First-principles data

r2SCAN+rVV10 gives H2S on clean Rh(111) (undissociated, 1.01 molecules/nm²) (remark: at best metastable, as a reacted form is lower in r2SCAN+rVV10) a shortest S(adsorbate)-Rh(surface) bond length of 2.25 Å and a largest change in sulfur-hydrogen bond length on adsorption of 0.020 Å.